Computed values

Task: estimate the r²SCAN result for cubic antiperovskite Ca3GeO (Pm-3m).
Answer: onset of the high-absorption region (α ≥ 10/μm) 1.120 eV, optical reflectivity at a wavelength of 589 nm 34.75 %, refractive index at 589 nm 3.314, extinction coefficient k at 589 nm 1.306, refractive index at 193 nm 1.113 and extinction coefficient k at 193 nm 1.433

Q: What does r2SCAN+D3(BJ) give for BiSe2 (C2/m) (+0.75% biaxial strain in the (001) plane)?
A: The cell parameter a is 16.87 angstrom, the unit-cell parameter b is 4.193 angstrom, the c-axis lattice parameter is 12.08 angstrom, the ρ is 7.233 g/cm³, the nearest-neighbor distance averaged over all atoms is 2.606 angstrom and the shortest bond length from Se to its first coordination sphere is 2.357 angstrom.

Task: estimate the r²SCAN result for ZnCu2Re (P4/mmm) (remark: doubtful: it includes the strain energy of another functional's geometry).
Answer: formation energy per atom 0.13 eV per atom

Task: estimate the GFN1-xTB (tight binding) result for Pb3HgSe2Te2 (Cmmm) (-2.4% biaxial strain in the (010) plane).
Answer: volume per atom 26.2 Å³ per atom

Task: estimate the HSE06 result for Ag2AsOF5 (Imm2) (-2% biaxial strain in the (001) plane).
Answer: maximum first-shell F–neighbour separation r_max 1.801 angstrom and strain along the (001) plane normal 2.175 %

Q: What does r²SCAN give for GaAlZr6P (P-6)?
A: The electronic density of states near the Fermi level (within about 0.2 eV) is 0.831 states/eV per atom.

Q: What does r²SCAN give for UCu2P2O10 (C2/m)?
A: The calculated minimum vertical band gap is 1.637 eV.

Task: estimate the r²SCAN result for Ti2LaNaO6 (P4/mmm) (at 5 GPa).
Answer: cell parameter a 3.834 angstrom, c-axis lattice parameter 7.769 angstrom, ρ 5.142 g/cm³, nearest-neighbor distance averaged over all atoms 2.067 angstrom, shortest bond length from Na to its first coordination sphere 2.711 angstrom and maximum first-shell Na–neighbour separation r_max 2.817 angstrom